At the r2SCAN0 level, KPb2Cl5 (potassium lead chloride) [P21/c] (remark: it relaxed far from the starting structure; the highest of several in any direction) shows a ν_LO(Γ) of 233 cm⁻¹.
At the PBE+D3 level, ulexite (NaCaB5O6(OH)6·5H2O) shows an E_f of -1.68 eV per atom.